| formula | symmetry | case | functional | remark | result |
|---|---|---|---|---|---|
| ZrTa3Si4 | Pmm2 | at 3 GPa | DFT-PBEsol | doubtful: the cell's symmetry or starting geometry may have kept it from a lower structure | average DOS within approximately ±0.2 eV of the Fermi level 0.446 states/eV per atom |
| tetragonal MgNaKF4 | I4mm | - | SevenNet-l3i5 (machine-learned potential) | - | volume per atom 14.4 Å^3/atom |
| NaBaF3 | Pm-3m | - | WC | - | CBM effective mass 0.66 m0 |
| orthorhombic Hf3SiO8 | Immm | -2.25% (100) biaxial strain, out-of-plane dimension fixed | PET-OMat-S (machine-learned potential) | - | strain energy per atom 17.64 meV atom⁻¹; average in-plane normal stress (+ tensile, − compressive) -11.57 GPa |
| monoclinic Mo3W | P2/m | - | DFT-PBEsol | - | lattice parameter along the a axis 2.720 Å; lattice parameter b 4.433 Å; c 5.202 Å; density 12.68 g/cm3; average nearest-neighbour interatomic distance 2.714 Å; lattice angle β of the conventional cell 100.1 ° |
| rhombohedral CuAl | R-3m | [0001] axis strained by +2.4%, remaining dimensions unchanged | EAM (force field) | - | strain energy per atom 5.339 meV atom⁻¹; uniaxial stress (tension positive) 5.386 GPa |
| palmierite-type Sr3P2O8 | - | uniaxially strained by +1% along [11-20] | PBE0@PBE | - | computed smallest direct gap 8.364 eV |
| rhombohedral TaSi4C5 | R3m | - | WC | doubtful: it includes the strain energy of another functional's geometry | formation energy per atom -0.11 eV/atom |